Q: What does r2SCAN+rVV10 give for a vacuum-separated Hf0.5Zr0.5O2 (100) slab containing 8 cation layers and constructed from the monoclinic structure (space group P21/c) (plane-by-plane Hf/Zr ordering, uncovered surfaces) (remark: not checked against measurements)?
A: The ⟨M–O⟩ bond length of 2-coordinated surface O atoms is 1.97 Å, the average Bader charge on surface O atoms bonded to 2 cations is -1.21 e, the ⟨M–O⟩ bond length of 4-coordinated surface O atoms is 2.24 Å and the average Bader charge on surface O atoms bonded to 4 cations is -1.38 e.

Q: What does r2SCAN+rVV10 give for a vacuum-separated ZrO2 (-101) slab containing 8 cation layers and constructed from the monoclinic structure (space group P21/c) (with 1 × (3 O → 2 N) substitution on each surface per 35 Å² cell) (remark: not checked against measurements)?
A: The ⟨M–O⟩ bond length of 2-coordinated surface O atoms is 1.99 Å, the average Bader charge on surface O atoms bonded to 2 cations is -1.30 e, the ⟨M–O⟩ bond length of 3-coordinated surface O atoms is 2.10 Å and the average Bader charge on surface O atoms bonded to 3 cations is -1.31 e.